Computed values

At the one-shot HSE06 on r2SCAN+rVV10 orbitals and geometries level, a free-standing (112) slab of tetragonal (P42/nmc) HfO2 with 8 cation layers (indexed with a = 3.6 Å, b = 3.6 Å, c = 5.2 Å, clean slab biaxially strained by +3%) (remark: this method missed its lab check; it may have no barrier to the lower form; only metastable; the k-mesh can miss a band edge) shows an ionization energy (IE) from the bulk VBM to the mean vacuum level of the two faces of 7.01 eV.
According to r2SCAN+rVV10, an unsupported (-111) nanosheet comprising 6 cationic layers of m-Hf0.5Zr0.5O2 (P21/c) (alternating Hf/Zr cation planes, unpassivated, 1 Zn_Hf + 1 V_O per 44 Å² surface cell, dopants in the top cation layer) (remark: not checked against measurements; the k-mesh can miss a band edge) has an IP (surface near the dopants) of 6.92 eV, an ionisation energy of the far face of 6.83 eV, a depth of the conduction band minimum below the vacuum level of the face near the dopants of 2.97 eV, an electron affinity (E_vac − EC), far face of 2.88 eV and a calculated energy band gap (counting any surface states) of 4.0 eV.
According to one-shot HSE06 on r2SCAN+rVV10 orbitals and geometries, an unsupported (-111) nanosheet comprising 6 cationic layers of m-ZrO2 (P21/c) (clean surfaces, 2 Nd substituting for Zr and 1 O vacancy per 44 Å² cell, dopants in the surface cation layer) (remark: not checked against measurements; the k-mesh can miss a band edge; 4f levels left out) has an IP (surface near the dopants) of 6.31 eV, an ionisation energy of the far face of 7.60 eV, a depth of the conduction band minimum below the vacuum level of the face near the dopants of 1.36 eV, an electron affinity (E_vac − EC), far face of 2.64 eV and a calculated energy band gap (counting any surface states) of 5.0 eV.
According to one-shot HSE06 on r2SCAN+rVV10 orbitals and geometries, a P-3m1 hexagonal La2O3 (0001) film, free-standing, 6 cation layers (Miller-indexed on a 3.9 × 3.9 × 6.1 Å cell, 2×2 surface supercell, no adsorbates, 1 Lu replacing La per 53 Å² cell in the outermost cation layer) (remark: not checked against measurements; the k-mesh can miss a band edge; 4f levels left out) has an IP (surface near the dopants) of 6.16 eV, an ionisation energy of the far face of 6.34 eV, a depth of the conduction band minimum below the vacuum level of the face near the dopants of 1.15 eV, an electron affinity (E_vac − EC), far face of 1.33 eV and a calculated energy band gap (counting any surface states) of 5.0 eV.
At the one-shot HSE06 on r2SCAN+rVV10 orbitals and geometries level, a free-standing (-111) film of 6 cation layers cut from monoclinic (P21/c) Hf0.5Zr0.5O2 (Hf and Zr in alternate planes, bare, doped with 1 Ca for Hf and 1 O vacancy per 44 Å² cell, dopants in the middle layers) (remark: not checked against measurements; the k-mesh can miss a band edge) shows a higher of the two faces' vacuum levels minus the valence band edge energy of 7.60 eV, an ionization energy of the surface with the lower vacuum level of 7.46 eV, an electron affinity χ on the side with the higher vacuum level of 2.95 eV, an electron affinity (E_vac − EC), lower-E_vac surface of 2.81 eV and a calculated energy band gap (counting any surface states) of 4.7 eV.
At the r2SCAN+rVV10 level, a freestanding (111)-oriented Hf0.5Zr0.5O2 thin film 10 cation layers thick, cut from the ferroelectric orthorhombic Pca2_1 phase ([001] polar axis, Hf and Zr on alternating atomic planes, coverage per 45 Å² of 1 OH⁻ (positive face) and 1 H⁺ (negative face)) (remark: the same calculation in HSE06 missed its lab check; sensitive to the arrangement of H; the k-mesh can miss a band edge) shows an ionisation energy from the bulk band edge (polarisation's positive face) of 7.17 eV and an ionisation potential from the bulk valence band maximum at the negatively polarised face of 6.22 eV.
At the one-shot HSE06 on r2SCAN+rVV10 orbitals and geometries level, a free-standing (110) film of 6 cation layers cut from rutile (P42/mnm) TiO2 (2×1 cell, bare, doped with 2 In for Ti and 1 O vacancy per 38 Å² cell, dopants in the outermost cation layer) (remark: not checked against measurements; the k-mesh can miss a band edge) shows an IP (surface near the dopants) of 7.87 eV and an ionisation energy of the far face of 8.34 eV.
At the one-shot HSE06 on r2SCAN+rVV10 orbitals and geometries level, a free-standing TiO2(110) thin film (rutile, P42/mnm, 6 cation layers) (dopants in the surface cation layer: 1 Ce for Ti in a bare 2×1 cell of 38 Å²) (remark: not checked against measurements; the k-mesh can miss a band edge) shows an IP (surface near the dopants) of 6.55 eV and an ionisation energy of the far face of 8.32 eV.